Computed values

| Crystal | System | Method | Remark | Result |
|---|---|---|---|---|
| MeCHO adsorbed on Si(100)-(2×1), with one OH and one H on each dimer, and every OH on the same side of the row | undissociated, 0.85 molecules/nm² | ωB97M-V//r²SCAN+rVV10 | not checked against measurements; at best metastable, as a reacted form is lower in r2SCAN+rVV10 | adsorption energy (negative if bound) -0.58 eV |
| Ru(C2H5)Cp(CO)2 adsorbed on Ru(0001) precovered with 7.5 H per nm² | surface cell area 1.59 nm² | r²SCAN+rVV10//rev-vdW-DF2 | the same calculation in rev-vdW-DF2 missed its lab check on clean surfaces | adsorption energy (negative if bound) -3.08 eV; change in adsorption energy from the clean surface (positive if weaker) 0.24 eV |
| iPrOH adsorbed on α-cristobalite SiO2(101) with 4.9 Si-CH3 per nm² | coverage 0.61 per nm², intact | r²SCAN+rVV10 | not checked against measurements | adsorption energy (negative if bound) -0.45 eV |
| chlorine atom adsorbed on the clean (100) facet of TiN | coverage of 0.86 × 10¹⁴ cm⁻² | r²SCAN+rVV10 | this method missed its lab check | adsorption energy (negative if bound) -4.22 eV; adsorption energy (against half a free Cl2 molecule) -2.91 eV |
| P(OEt)3 adsorbed on hydroxylated α-Al2O3(0001), with 15.3 bridging OH per nm² | undissociated, 0.73 molecules/nm² | HSE06-D3//r²SCAN+rVV10 | not checked against measurements | adsorption energy (negative if bound) -1.12 eV |
| NH3 adsorbed on the Rh(111) surface with 1.3 preadsorbed Cp ligands per nm² | surface cell area 1.57 nm² | optB88-vdW//rev-vdW-DF2 | the same calculation in rev-vdW-DF2 missed its lab check on clean surfaces | adsorption energy (negative if bound) -0.97 eV |
| SiH3(NiPr2)/monoclinic HfO2(-111) adsorption system, bare surface | undissociated, 0.76 molecules/nm² | r²SCAN+rVV10 | not checked against measurements; at best metastable, as a reacted form is lower in r2SCAN+rVV10 | adsorption energy (negative if bound) -1.37 eV |
| Zn(C2H5)2 adsorbed on the Mo(110) surface precovered with 8.0 × 10^14 Cl atoms/cm² | surface cell area 1.12 nm² | rev-vdW-DF2 | this method missed its lab check on clean surfaces; the layer rearranges into a higher form than its reference, and a lower one may exist | adsorption energy (negative if bound) -0.55 eV |
| atomic S adsorbed on bare NiSi(010), in the setting Pnma, whose b is the shortest axis | coverage of 0.89 × 10¹⁴ cm⁻² | RPBE | not checked against measurements; the thin slab distorts; the surface is metastable, as it has a lower form; a bond of the surface opens | adsorption energy (negative if bound) -4.43 eV |
| hydroxylated monoclinic ZrO2(001) (7.5 bridging OH per nm²) with adsorbed HF | undissociated, 0.93 molecules/nm² | RPBE-D3//r²SCAN+rVV10 | not checked against measurements; at best metastable, as a reacted form is lower in r2SCAN+rVV10 | adsorption energy (negative if bound) -0.34 eV |